DFT results

## cubic La3Rh4Si4 in I-43m, No. 217
r²SCAN results
real part of the dielectric constant at a wavelength of 633 nm: 0.91
imaginary part of the dielectric constant at a wavelength of 633 nm: 19

## orthorhombic TiAsSe in Immm, No. 71
r²SCAN results
smallest arsenic–arsenic separation d_min: 2.47 Å
minimum Ti–Se interatomic distance: 2.61 Å